A Zn substitutional on vanadium in A15 V3Pd (1 in every 24 substituted) was studied in hybrid DFT (HSE06), where its density of states within about 0.4 eV of the Fermi level equals 0.783 states/eV per atom.
Mn substituting for Pt (site 2 of 2) in CoPt3Ni4 (P4/mmm) (16.7% Mn) was studied in WC, where its density of states within about 0.4 eV of the Fermi level equals 1.300 states/eV per atom, its spin polarisation near the Fermi level equals -42.05 %, its net spin moment of the cell equals 13.65 μB and its largest spin moment on one atom equals 3.620 μB.
Within HSEsol, a Mg substitutional on Sn in Pt2Zn3Sn2 (P63/mmc) (1 in every 12 substituted) is found to have a density of states within about 0.4 eV of the Fermi level of 0.244 states/eV per atom.
Within DFT (r2SCAN), a Nb substitutional on Mo (site 1 of 2) in Mo2RhCo5 (Amm2) (1 in every 8 substituted) (remark: doubtful: the average over energy may be far from the value at the Fermi level itself, and can even change the other way) is found to have a density of states within about 0.4 eV of the Fermi level of 0.699 states/eV per atom and a spin polarisation near the Fermi level of -5.18 %.
A neutral Pt-on-Al antisite defect (5-fold site) in BaPtAl6 (P4/mmm) (32-atom supercell) was studied in hybrid DFT (HSE06), where its density of states within about 0.4 eV of the Fermi level equals 0.279 states/eV per atom.
A Te substitutional on P in Y2Rh5P2 (P4/mmm) (1 in every 8 substituted) was studied in DFT (PBEsol), where its density of states within about 0.4 eV of the Fermi level equals 0.479 states/eV per atom.
Within HISS, a Ga substitutional on Al in Sc3AlO (Pm-3m) (1 in every 8 substituted) is found to have a density of states within about 0.4 eV of the Fermi level of 0.574 states/eV per atom.
A Pt substitutional on Co (site 5 of 7) in Co7NiCu4 (P3m1) (doped with 14.3% platinum) was studied in DFT (LDA), where its density of states within about 0.4 eV of the Fermi level equals 0.934 states/eV per atom, its spin polarisation near the Fermi level equals -37.40 %, its net spin moment of the cell equals 9.752 μB and its largest spin moment on one atom equals 1.634 μB.
The (10-10) surface of Mg2NiSi (P63/mmc) (3.5 Å film) was studied in DFT (PBEsol), where its density of states within about 0.4 eV of the Fermi level equals 0.445 states/eV per atom.
An O substitutional on N (site 2 of 3) in Nb3CN2 (P-6m2) (1 in every 16 substituted) was studied in HISS, where its density of states within about 0.4 eV of the Fermi level equals 0.280 states/eV per atom.
Within hybrid DFT (HSE06), a neutral Cu-on-In antisite defect (14-fold site) in TiCu5In2 (P4/mmm) (32-atom supercell) is found to have a density of states within about 0.4 eV of the Fermi level of 0.307 states/eV per atom.
IrSb (P63/mmc) was studied in DFT (PBEsol), where its density of states within about 0.4 eV of the Fermi level equals 0.488 states/eV per atom.
LaMn2Al2C (P4/mmm) was studied in LAK, where its density of states within about 0.4 eV of the Fermi level equals 0.445 states/eV per atom, its spin polarisation near the Fermi level equals 19.06 % and its largest spin moment on one atom equals 2.894 μB.
Within DFT (PBEsol), Ba2CaAu3Sn4 (P-4m2) is found to have a density of states within about 0.4 eV of the Fermi level of 0.503 states/eV per atom.
Within hybrid DFT (HSE06), BaMg2LaCo (P4/mmm) is found to have a density of states within about 0.4 eV of the Fermi level of 0.523 states/eV per atom.
Within DFT (PBEsol), Fe substituting for Ti in Hf3Zr2Ti2N7 (C2/m) (25% Fe) is found to have a density of states within about 0.4 eV of the Fermi level of 0.371 states/eV per atom, a spin polarisation near the Fermi level of -12.01 %, a net spin moment of the cell of 3.56 μB and a largest spin moment on one atom of 2.995 μB.